bixbyite In$_2$O$_3$, O interstitial, charge state +2
functional: r2SCAN meta-GGA
remark: such values missed their lab check, which had only other elements
In 3d initial-state CLS (binding-energy scale, perfect-crystal reference) of one atom at a distance of 3.7 Å from the defect centre: 0.94 eV
In 3d initial-state CLS (binding-energy scale, perfect-crystal reference) of one atom at a distance of 4.3 Å from the defect centre: 0.96 eV